Q: What does PBEsol+DMFT give for a substitutional Sc impurity at the Y site in Al3 Mn1 Si2 Y3 in P-62m, No. 189 (sublattice concentration 1/9) (remark: not the ground state)?
A: The largest lasting magnetic moment of any d shell in the paramagnetic regime is 2.335 μ_B and the largest instantaneous d-shell magnetic moment is 2.796 μ_B.

Task: estimate the DFT-HSE06 result for a neutral N monovacancy (site 2 of 5) in Ga3 N5 Sr3 in P-1, No. 2 (supercell size: 44 atoms, reference: pure elements).
Answer: defect formation enthalpy ΔH<sub>f</sub> 2.4 eV

Task: estimate the DFT (LDA) result for the (11-20) Cd3 Mg1 S3 Se1 surface in P3m1, No. 156 (4.1 Å thick film).
Answer: CBM depth below vacuum 3.9 eV

Q: What does DFT-PBEsol give for a (110)-oriented film of C1 Mo1 Ti1 (thickness ~8 Å, Zr replacing the outermost Ti atoms)?
A: The ⟨d<sub>NN</sub>⟩ is 2.053 Å, the geometric thickness (center to center of the outermost atoms) is 6.405 Å and the separation between a replacement atom and the closest atom in the rest of the thin film is 2.132 Å.

Task: estimate the DFT-r2SCAN result for Mo3 S12 Sr2 W1 in C2, No. 5.
Answer: electron effective mass m* 0.51 m_0

Task: estimate the DFT-PBEsol result for TcPdO4 in P21/c.
Answer: density of states N(E) averaged over approximately E<sub>F</sub> ± 0.4 eV 0.536 states/eV per atom

Q: What does DFT (LDA) give for the (110) Cs2 H6 Ir1 K1 surface in Fm-3m, No. 225 (12.4 Å thick film) (remark: doubtful: it includes the strain energy of another functional's geometry)?
A: The specific surface energy is 0.4 J/m2.

Task: estimate the DFT-r2SCAN result for the (110) Co1 Ir1 Sc2 surface in Fm-3m, No. 225 (4.4 Å thick film).
Answer: electron work function 3.6 eV

Task: estimate the DFT-PBEsol result for C9 Ca9 Se2 Te1 in P-62m, No. 189.
Answer: m<sub>h</sub>* (harmonic average over directions) 0.508 m_0, modulus of rigidity (Hill average) 28.06 GPa, VRH-averaged elastic modulus E 73.00 GPa, max. Γ phonon freq. (computed cell) 1718 cm⁻¹, 50th-percentile optical transition energy 4.700 eV and enthalpy of mixing ΔH<sub>mix</sub> from the P-6m2 end members Ca<sub>3</sub>SeC<sub>3</sub> and Ca<sub>3</sub>TeC<sub>3</sub> 2.472 meV atom⁻¹

Q: What does DFT-r2SCAN give for the (100) Al1 As3 B2 surface in I-4m2, No. 119 (7.1 Å thick film)?
A: The specific surface energy is 1.0 J/m2.

Task: estimate the DFT-r2SCAN result for a substitutional Au impurity at the vanadium site in L10 VIr in P4/mmm, No. 123 (sublattice concentration 1/16).
Answer: substitutional energy 1.7 eV

Task: estimate the DFT-r2SCAN result for a neutral P monovacancy (site 1 of 4) in As4 Ga1 In7 P4 in R3m, No. 160 (supercell size: 48 atoms, reference: pure elements).
Answer: defect formation enthalpy ΔH<sub>f</sub> 3.0 eV

Task: estimate the DFT-HSE06 result for B1 Ga2 Ru2 Y1 in P4/mmm, No. 123.
Answer: density of states N(E) averaged over approximately E<sub>F</sub> ± 0.4 eV 0.260 states/eV per atom

Q: What does DFT-r2SCAN give for Cu2 Sb2 Sn1 Sr1 in P-3m1, No. 164?
A: The a is 4.474 Å and the lattice parameter c is 8.589 Å.

Task: estimate the DFT-PBEsol result for SrEu3Mg4Bi8 in Amm2.
Answer: net spin moment 1.3 μ_B/atom

Q: What does DFT-PBEsol give for C substituting for Ge in GeS2 in I-42d (1 in 10)?
A: The calculated max. energy gap near E<sub>F</sub> is 2.240 eV and the calculated energy separation between the highest filled and lowest empty states is 2.240 eV.
Experimentally, undoped GeS2 (phase not stated) has a band gap of 3.4 eV.